## rhombohedral ordered Sr₀.₅Ca₀.₅F in R3̄m, #166
HSE06 hybrid DFT results
bulk modulus: 43 GPa

## La2GaAl2Ge in P-6m2
HSE06 hybrid DFT results
density of states within about 0.2 eV of the Fermi level: 0.341 states/eV per atom

## Zr2AuAl2 in P4/mbm, Ag substituting for Au, 1 in 8
N12 results
remark: doubtful: it includes the strain energy of another functional's geometry
substitution energy: 1.02 eV

## Ti3Ag in P4/nmm, (100) surface, 5.7 Å film
HSE06 hybrid DFT results
computed band gap: 0.00 eV

## cubic IrRb₂F₆ in Fm3̄m, #225, neutral rubidium-site vacancy, 36-atom cell
optB88-vdW results
remark: doubtful: the average over energy may be far from the value at the Fermi level itself, and can even change the other way
density of states within about 0.4 eV of the Fermi level: 0.570 states/eV per atom
spin polarisation near the Fermi level: -66.87 %

## stannite Cu2HgGeTe4 in I-42m, Tl substituting for Hg, 1 in 4
r2SCAN meta-GGA results
substitution energy: 0.32 eV

## tetragonal ordered SrMg₀.₅Zn₀.₅ in P4/mmm, #123, (110) facet, 5.5 Å film
DFT-LDA results
remark: doubtful: it includes the strain energy of another functional's geometry
surface energy: 0.54 J/m²

## tetragonal Rh₂SrSiAs in I4mm, #107, (100) facet, 8.2 Å film
r2SCAN meta-GGA results
work function: 3.94 eV

## tetragonal IrV, (101) facet, 17.4 Å film
DFT (PBEsol) results
surface energy: 2.44 J/m²

## orthorhombic Ga₄PdLa in Cmcm, #63
DFT (PBEsol) results
volume: 18.9 Å³ per atom

## orthorhombic germanium(IV) selenide in Fdd2, #43, carbon-on-germanium substitution (site 1 of 2), 1 in 12
DFT (PBEsol) results
substitution energy: 3.04 eV

## BaSr, (001) film, about 10 Å thick
HSE06 hybrid DFT results
work function: 2.46 eV

## monoclinic Sn₂CdPbS₄ in Pm, #6, atomically thin sheet, 1 layer
r²SCAN+rVV10 results
formation energy: -0.54 eV per atom

## monoclinic ordered InSe₀.₇₅S₀.₂₅ in Pm, #6
DFT-LDA results
mean electron effective mass: 0.08 electron masses

## rhombohedral SnInAu₂ in R3m, #160
DFT (PBEsol) results
lattice constant a: 3.913 Å
lattice constant c: 20.29 Å
density: 11.62 g/cm³
mean distance to the nearest neighbour: 2.807 Å
shortest distance between two atoms: 2.794 Å

## HgZn2Te3 in Cc, (010) surface, 6.6 Å film
HSE06 hybrid DFT results
ionization potential: 5.62 eV

## rhombohedral ordered Cd₀.₆Hg₀.₄Se₀.₂Te₀.₈ in R3m, #160, (112̄0) facet, 6.8 Å film
HSE06 hybrid DFT results
computed smallest direct gap: 1.848 eV

## monoclinic SnPb₃S₄ in P2₁/m, #11, antimony-on-lead substitution (site 2 of 3), 1 in 12
r2SCAN meta-GGA results
substitution energy: 1.63 eV

## Ti5MoCo4 in P4/mmm, Hf substituting for Ti (site 2 of 3), 1 in 20
HSE12s results
density of states within about 0.4 eV of the Fermi level: 0.613 states/eV per atom

## cubic Nb₄BaLi₃O₁₂ in Im3̄, #204, neutral oxygen-site vacancy, 40-atom cell
r2SCAN meta-GGA results
density of states within about 0.4 eV of the Fermi level: 0.201 states/eV per atom

## indium orthovanadate-V, rhodium-on-indium substitution, 1 in 4
r2SCAN meta-GGA results
lattice constant a: 4.661 Å
lattice constant b: 5.599 Å
lattice constant c: 4.941 Å
mean distance from the doped site to its 6 nearest neighbours: 2.042 Å
change in volume per atom: -2.580 %

## BaCaGe in Pnma, Bi substituting for Ca, 1 in 8
HSE06 hybrid DFT results
computed gap between filled and empty levels: 0.000 eV

## cubic LuRbFr₂F₆ in Fm3̄m, #225, (110) facet, 13.6 Å film
r2SCAN meta-GGA results
surface energy: 0.27 J/m²

## ScZrIrAg in F-43m, neutral Zr vacancy, 32-atom cell, from the pure elements
optB88-vdW results
remark: doubtful: it includes the strain energy of another functional's geometry
formation energy: 1.01 eV

## tetragonal ZnRh₉Nb₂ in P4/mmm, #123, neutral niobium on the zinc site, 48-atom cell
r²SCAN+SOC results
density of states within about 0.4 eV of the Fermi level: 0.746 states/eV per atom

## tetragonal TaZrC₂ in P4/nmm, #129, (100) facet, 9.6 Å film
MS1 results
remark: doubtful: it includes the strain energy of another functional's geometry
surface energy: 3.14 J/m²

## orthorhombic In₂AuPt₂La₃Mg in Amm2, #38
DFT (PBEsol) results
remark: without LO-TO splitting
highest zone-center phonon frequency: 247 cm⁻¹

## orthorhombic PtK₂As₂ in Cmcm, #63, (100) facet, 6.3 Å film
DFT (PBEsol) results
ionization potential: 1.38 eV

## Ge5Si3C2 in Imm2
DFT (PBEsol) results
transverse speed of sound in a polycrystal: 3.687 km/s
elastic Debye temperature: 474.6 K

## monoclinic Pd₅Ca₆ in C2/m, #12, gold-on-palladium substitution (site 1 of 3), 1 in 15
HSE06 hybrid DFT results
density of states within about 0.4 eV of the Fermi level: 0.335 states/eV per atom

## Ti3Ru in P4/mmm
HSE06 hybrid DFT results
computed band gap: 0.00 eV

## monoclinic Ga₉Fe₁₃ in C2/m, #12
BEEF-vdW results
density of states within about 0.4 eV of the Fermi level: 0.736 states/eV per atom
spin polarisation near the Fermi level: -46.45 %
largest spin moment on one atom: 2.432 μB